First-principles data

formula  case  method  Al–Cl distance (bond formed in the reaction) [Å]  Mayer bond order of the new Al–Cl bond made by the reaction
the transition state of the gas-phase ligand exchange Ti(CH3)CpCl2 + Al(CH3)3 → Ti(CH3)2CpCl + Al(CH3)2Cl  singlet path, step 1 of 2  ωB97X-D3(BJ)  2.38  0.42
the reactant complex of the gas-phase ligand exchange MoCl5 + Al(C2H5)3 → Mo(C2H5)Cl4 + Al(C2H5)2Cl  doublet  ωB97X-D3(BJ)  2.57  0.28